crystal  space group  functional  result
YFe6Ga6  Immm  DFT-r2SCAN  cell volume per atom 14.2 Å³ per atom
GdScGe2O7  C2  DFT-r2SCAN  computed energy band gap 4.63 eV
Ge<sub>7</sub>TaTe<sub>16</sub>  I-4  r²SCAN+rVV10  enthalpy of formation -0.01 eV/atom
ZrMnGe  Pnma  DFT-r2SCAN  enthalpy of formation -0.71 eV/atom